First-principles data

Task: estimate the harmonic transition-state theory on RPBE//rev-vdW-DF2 result for SiBr(CH<sub>3</sub>)<sub>3</sub>(a) → Si(CH<sub>3</sub>)<sub>3</sub>(a) + Br(a) on the Mo(110) facet.
Answer: base-10 logarithm of the per-site reverse rate constant in s⁻¹ at 300 °C and unit coverages -0.9 and log10 of the reactive uptake coefficient per gas-surface collision at T = 300 °C -9.1